{"formula": "Cu2ZnAlSe4", "sg": "I-42m", "case": "Sn_Al center, 1-in-4 replacement", "xc": "r²SCAN+rVV10+SOC", "density of states within about 0.4 eV of the Fermi energy [states/eV per atom]": 0.449}
{"formula": "MnPd4Cu4", "sg": "I4/mmm", "case": "(1 0 0) facet, film 7.9 angstroms in thickness", "xc": "DFT-r2SCAN", "density of states within about 0.2 eV of the Fermi energy [states/eV per atom]": 0.439, "spin polarization ratio near the Fermi energy [%]": -11.70, "highest spin magnetic moment among all atomic sites [μB]": 3.987}
{"formula": "Ag2GaBO4", "sg": "I-4", "xc": "MACE-MPA-0 (machine-learned potential)", "Voigt–Reuss–Hill shear modulus [GPa]": 31.48, "aggregate Young's modulus Y (VRH) [GPa]": 87.14, "elastic stiffness constant C11 [GPa]": 179.8, "elastic stiffness constant C12 [GPa]": 108.2, "elastic stiffness constant C13 [GPa]": 106.0, "elastic stiffness constant C33 [GPa]": 139.1}
{"formula": "LaAu2In2", "sg": "I4/mmm", "case": "(1 0 0) facet, film 6.5 angstroms in thickness", "xc": "SOGGA", "remark": "doubtful: it includes the strain energy of another functional's geometry", "surface energy per unit area [J/m²]": 1.05}